First-principles data

formula	method	remark	segregation energy from the same defect in bulk RhAl (negative if bound) [eV]
diffusion of the pair of substitutional S and a vacancy on Al sites along the Σ5 (310)[001] symmetric tilt grain boundary in CsCl-type RhAl	RPBE	not checked against measurements	-2.18